Calculated properties

Compound  Symmetry  Method  Remark  Enthalpy of formation [eV per atom]
RuCuAl2  P4/mmm  rev-vdW-DF2  -  -0.48
Sc₃Ga₂N₅  No. 71  DFT-PBE  doubtful: it includes the strain energy of another functional's geometry  -1.11